- CsMgCl3 in P63/mmc: r²SCAN+rVV10 average atomic basin volume of cesium from Bader analysis 36.8 Å3, average atomic basin volume of magnesium from Bader analysis 5.3 Å3, average atomic basin volume of chlorine from Bader analysis 31.6 Å3
- monoclinic Ag2CsI2Br in P21/m: r²SCAN+rVV10 average atomic basin volume of cesium from Bader analysis 39.9 Å3, average atomic basin volume of silver from Bader analysis 21.6 Å3, average atomic basin volume of iodine from Bader analysis 45.0 Å3, average atomic basin volume of bromine from Bader analysis 38.5 Å3
- orthorhombic Al5Ag7La in Imm2: r²SCAN average atomic basin volume of lanthanum from Bader analysis 21.7 Å3, average atomic basin volume of silver from Bader analysis 21.0 Å3, average atomic basin volume of aluminum from Bader analysis 13.0 Å3
- triclinic Ca2Sb2O8 in P-1: r²SCAN average atomic basin volume of calcium from Bader analysis 12.8 Å3, average atomic basin volume of antimony from Bader analysis 9.3 Å3, average atomic basin volume of oxygen from Bader analysis 15.7 Å3
- hexagonal V6BP2 in P-62m: r²SCAN average atomic basin volume of vanadium from Bader analysis 10.1 Å3, average atomic basin volume of boron from Bader analysis 11.2 Å3, average atomic basin volume of phosphorus from Bader analysis 17.3 Å3
- Ca2Ni2Ag in Immm: r²SCAN average atomic basin volume of calcium from Bader analysis 14.3 Å3, average atomic basin volume of nickel from Bader analysis 21.4 Å3, average atomic basin volume of silver from Bader analysis 26.3 Å3
- BaMn2Si2O7 in C2/c: r²SCAN+U average atomic basin volume of barium from Bader analysis 25.1 Å3, average atomic basin volume of manganese from Bader analysis 11.3 Å3, average atomic basin volume of silicon from Bader analysis 2.8 Å3, average atomic basin volume of oxygen from Bader analysis 16.1 Å3
- orthorhombic Sn5Rh3La2 in Ibam: r²SCAN average atomic basin volume of lanthanum from Bader analysis 23.1 Å3, average atomic basin volume of rhodium from Bader analysis 22.3 Å3, average atomic basin volume of tin from Bader analysis 22.9 Å3
- hexagonal Mg3Ca4 in P6/mmm: r²SCAN average atomic basin volume of calcium from Bader analysis 27.5 Å3, average atomic basin volume of magnesium from Bader analysis 41.7 Å3
- triclinic PdClF2 in P1: r²SCAN average atomic basin volume of palladium from Bader analysis 12.9 Å3, average atomic basin volume of chlorine from Bader analysis 22.6 Å3, average atomic basin volume of fluorine from Bader analysis 13.5 Å3
- monoclinic Pd2Sc2Ge in C2/c: r²SCAN average atomic basin volume of scandium from Bader analysis 11.3 Å3, average atomic basin volume of palladium from Bader analysis 21.6 Å3, average atomic basin volume of germanium from Bader analysis 22.4 Å3
- K3PtIn3O8 in R-3m: r²SCAN average atomic basin volume of potassium from Bader analysis 18.2 Å3, average atomic basin volume of platinum from Bader analysis 13.2 Å3, average atomic basin volume of indium from Bader analysis 12.4 Å3, average atomic basin volume of oxygen from Bader analysis 14.3 Å3
- tetragonal Sr2Cs3Br2Cl5 in I4/mmm: r²SCAN+rVV10 average atomic basin volume of cesium from Bader analysis 41.8 Å3, average atomic basin volume of strontium from Bader analysis 17.8 Å3, average atomic basin volume of bromine from Bader analysis 49.5 Å3, average atomic basin volume of chlorine from Bader analysis 36.3 Å3
- monoclinic MnBF5 in C2/c: r²SCAN+U average atomic basin volume of manganese from Bader analysis 10.5 Å3, average atomic basin volume of boron from Bader analysis 1.0 Å3, average atomic basin volume of fluorine from Bader analysis 15.9 Å3
- tetragonal Ga2Ru2CaB in P4/mmm: r²SCAN average atomic basin volume of calcium from Bader analysis 13.5 Å3, average atomic basin volume of ruthenium from Bader analysis 18.4 Å3, average atomic basin volume of gallium from Bader analysis 17.8 Å3, average atomic basin volume of boron from Bader analysis 9.5 Å3
- orthorhombic In4RhMg in Pmma: r²SCAN average atomic basin volume of magnesium from Bader analysis 9.3 Å3, average atomic basin volume of rhodium from Bader analysis 23.0 Å3, average atomic basin volume of indium from Bader analysis 25.1 Å3
- monoclinic Ti2Rb2Se5 in C2/c: r²SCAN+rVV10 average atomic basin volume of rubidium from Bader analysis 27.0 Å3, average atomic basin volume of titanium from Bader analysis 10.7 Å3, average atomic basin volume of selenium from Bader analysis 36.0 Å3
- hexagonal Hf2ScB6 in P6/mmm: r²SCAN average atomic basin volume of scandium from Bader analysis 9.0 Å3, average atomic basin volume of hafnium from Bader analysis 11.7 Å3, average atomic basin volume of boron from Bader analysis 9.5 Å3
- monoclinic Y6GeSe3S2 in C2/m: r²SCAN average atomic basin volume of yttrium from Bader analysis 15.9 Å3, average atomic basin volume of germanium from Bader analysis 33.2 Å3, average atomic basin volume of selenium from Bader analysis 32.0 Å3, average atomic basin volume of sulfur from Bader analysis 27.9 Å3
- hexagonal YbFr2F6 in P-62m: r²SCAN average atomic basin volume of francium from Bader analysis 35.6 Å3, average atomic basin volume of ytterbium from Bader analysis 11.3 Å3, average atomic basin volume of fluorine from Bader analysis 14.3 Å3
- monoclinic V2OF5 in C2: r²SCAN+U average atomic basin volume of vanadium from Bader analysis 7.3 Å3, average atomic basin volume of oxygen from Bader analysis 15.0 Å3, average atomic basin volume of fluorine from Bader analysis 14.0 Å3
- trigonal RhLiCsF6 in P312: r²SCAN average atomic basin volume of cesium from Bader analysis 36.6 Å3, average atomic basin volume of lithium from Bader analysis 3.0 Å3, average atomic basin volume of rhodium from Bader analysis 10.6 Å3, average atomic basin volume of fluorine from Bader analysis 15.7 Å3
- monoclinic Ir2Mg4B3 in C2/m: r²SCAN average atomic basin volume of magnesium from Bader analysis 6.1 Å3, average atomic basin volume of iridium from Bader analysis 32.8 Å3, average atomic basin volume of boron from Bader analysis 12.7 Å3
- orthorhombic SnAu8 in Immm: r²SCAN average atomic basin volume of gold from Bader analysis 18.3 Å3, average atomic basin volume of tin from Bader analysis 16.6 Å3